Computed values

We ran DFT-r2SCAN on PdFe5 [No. 65] and found that its volume-normalised absorption cross-section of a small spherical particle in water over 400–700 nm is 17 μm²/μm³ and its volume-normalised absorption cross-section of a small spherical particle in water over 700–1350 nm is 5.0 μm²/μm³.
We ran r2SCAN+rVV10 on Cs2Mn3Se4 [Ibam] and found that its me* along a is 1.9 mₑ, its electron effective mass along the b axis is 5.1 mₑ and its electron effective mass along the c axis is 7.2 mₑ.
When Sn2UPbS6 [No. 146] is calculated with r2SCAN shifted to the HSE06 gap+SOC, the real part of the refractive index at 589 nm with the electric field perpendicular to c is 3.43 and the refractive index for 589 nm light polarised parallel to the c-axis is 3.33.
We ran r2SCAN shifted to the HSE06 gap on Fr2NaAsO4 [P21/m] and found that its zero-frequency electronic refractive index is 1.72, its optical dielectric constant is 2.96, its RI at 589 nm is 1.74, its long-wavelength Δn is 0.011, its birefringence (λ = 589 nm) is 0.011 and its constringence is 50.
When RbAg3ZrSe4 [P-43m] is calculated with DFT-r2SCAN, the electronic band gap at the r2SCAN level without SOC is 1.51 eV.
We ran r2SCAN+rVV10 on C24H22O4 [No. 2] and found that its electron density-of-states effective mass is 4.6 mₑ, its CB effective density of states at 300 K is 2.5e+20 cm⁻³, its gap to the next-higher conduction band is 0.21 eV, its valence-band hole effective mass is 7.9 mₑ, its mdh* is 7.3 mₑ and its effective density of states in the valence band at 300 K is 5e+20 cm⁻³.
We ran DFT-r2SCAN on Zn4B2S6O25 [No. 147] and found that its bulk elastic modulus is 67 GPa.
We ran DFT-r2SCAN on RhNiCa [No. 74] and found that its Fermi-level DOS projected onto Ca 3d orbitals (per eV per Ca atom) is 0.10, its Fermi-level DOS projected onto Ni 3d orbitals (per eV per Ni atom) is 0.77 and its Fermi-level DOS projected onto Rh 4d orbitals (per eV per Rh atom) is 0.77.
We ran r2SCAN+U on CoV3P4O16 [No. 1] and found that its calculated change in the smallest direct energy gap per unit volumetric strain is -3.18 eV, its fractional change in magnetic moment per fractional change in volume is 0.04 and its incompressibility K is 54.9 GPa.
When Ag2K4AsP [No. 38] is calculated with r2SCAN+rVV10 shifted to the HSE06 gap, the calculated excess of the optical onset over the energy gap is 0.39 eV, the absorption threshold for vertical transitions at α = 10 μm⁻¹ is 2.43 eV, the direct optical absorption coefficient α at λ = 589 nm is 0.41 per μm and the theoretical maximum power conversion efficiency of a 0.5 μm thick solar cell from direct absorption is 16.5 %.
We ran DFT-r2SCAN on Gd2Au2Sn [P4/mbm] and found that its per-atom electron population of the occupied Sn(5s) states is 1.5, its Sn 5s-band center vs. EF (occupied states) is -7.42 eV, its per-atom electron population of the occupied Sn(5p) states is 2.9 and its Sn 5p-band center vs. EF (occupied states) is -2.58 eV.
We ran DFT-HSE06 on FeNi3Li3O8 [No. 2] and found that its calculated energy gap is 1.70 eV.
We ran r2SCAN+U+rVV10 on MnH2Cl4 [No. 12] and found that its electron effective mass along the b axis is 0.86 mₑ and its electron mass 17° off the [10−1] direction is 3.3 mₑ.
We ran DFT-r2SCAN on PtPd3Y2Ge4 [No. 115] and found that its V/N is 18.3 Å^3/atom.
We ran DFT-r2SCAN on Co5Sc2B4 [No. 69] and found that its elastic constant C11 is 424 GPa, its elastic constant C12 is 101 GPa, its elastic constant C13 is 119 GPa, its elastic constant C22 is 309 GPa, its elastic constant C23 is 176 GPa and its elastic constant C33 is 408 GPa.
We ran r2SCAN+rVV10 on Cs2PrNdS4 [P2/m] and found that its formation energy from the elements is -2.13 eV atom⁻¹.
When SnAu2Pd3 [No. 65] is calculated with DFT-r2SCAN, the reflectivity (450 nm) is 49 %, the reflectivity (550 nm) is 55 %, the reflectivity (633 nm) is 62 % and the reflectivity (650 nm) is 62 %.
When GaMnBa2S5 [No. 36] is calculated with r2SCAN+rVV10, the calculated direct band gap is 0.16 eV.
We ran DFT-r2SCAN on SrAg4Ga2 [Cmmm] and found that its nearest-neighbour Ga–Ga distance is 2.55 Å, its Ag–Ga nearest-neighbor distance is 2.63 Å and its Sr–Ag nearest-neighbor distance is 3.43 Å.
We ran r2SCAN+rVV10 on PaLa3Rb3S8 [No. 166] and found that its formation energy from the elements is -2.12 eV atom⁻¹.
When GaAgAu2 [No. 123] is calculated with DFT-r2SCAN, the CIELAB lightness L* is 87, the a* coordinate in CIELAB color space is 0.00, the b* (CIELAB color) is 3 and the chroma C* is 3.
We ran r2SCAN+rVV10 on La4GeSbN [Cmcm] and found that its V/N is 28.3 Å^3/atom.
When ZrPd4Zn2Ga [P4/mmm] is calculated with DFT-r2SCAN, the principal EFG component Vzz at the Zr site is 4.60 ×10²¹ V/m², the (Vxx − Vyy)/Vzz at the Zr site is 0.00, the absolute value of eQV_zz/h at the zirconium nucleus is 19.6 MHz, the frequency of the uppermost Zr NQR line is 5.87 MHz, the principal EFG component Vzz at the Pd site is 6.49 ×10²¹ V/m² and the (Vxx − Vyy)/Vzz at the Pd site is 0.09.
When AlRu2Ge [No. 123] is calculated with DFT-r2SCAN, the volume-normalised absorption cross-section of a small spherical particle in water over 400–700 nm is 12 μm²/μm³ and the volume-normalised absorption cross-section of a small spherical particle in water over 700–1350 nm is 14 μm²/μm³.
When SnPdK [No. 12] is calculated with DFT-r2SCAN, the calculated energy gap including spin-orbit interaction is 0.00 eV.
When AgLaSrTe2S [No. 63] is calculated with r2SCAN+rVV10, the splitting of the top two valence bands is 0.02 eV.
When Ag3Ba [No. 62] is calculated with DFT-r2SCAN, the nearest-neighbour Ag–Ag distance is 2.82 Å and the Ba–Ag nearest-neighbor distance is 3.29 Å.
We ran DFT-r2SCAN on Sn2Au3La [No. 71] and found that its per-atom electron population of the occupied Sn(5s) states is 1.5, its Sn 5s-band center vs. EF (occupied states) is -7.28 eV, its per-atom electron population of the occupied Sn(5p) states is 2.8 and its Sn 5p-band center vs. EF (occupied states) is -2.99 eV.
We ran DFT-r2SCAN on Na4WO5 [P-1] and found that its elastic constant C11 is 164 GPa, its elastic constant C12 is 25.1 GPa, its elastic constant C13 is 34.1 GPa, its elastic constant C22 is 140 GPa, its elastic constant C23 is 30.6 GPa and its elastic constant C33 is 149 GPa.
When Ba2Zn2SbAsF2 [P4mm] is calculated with DFT-r2SCAN, the DOS(EF) (with SOC) is 0.011 per eV per atom.
When ReTbB4 [No. 55] is calculated with DFT-r2SCAN, the per-atom electron population of the occupied Tb(5d) states is 2.1, the Tb 5d-band center vs. EF (occupied states) is -4.35 eV, the per-atom electron population of the occupied Re(5d) states is 5.7, the Re 5d-band center vs. EF (occupied states) is -3.71 eV, the per-atom electron population of the occupied B(2p) states is 2.5 and the B 2p-band center vs. EF (occupied states) is -5.03 eV.
When NpThCa2N4 [No. 10] is calculated with r2SCAN shifted to the HSE06 gap, the zero-frequency electronic refractive index is 2.77, the optical dielectric constant is 7.68, the RI at 589 nm is 2.91, the long-wavelength Δn is 0.369, the birefringence (λ = 589 nm) is 0.495 and the absorption threshold for vertical transitions at α = 1 μm⁻¹ is 1.18 eV.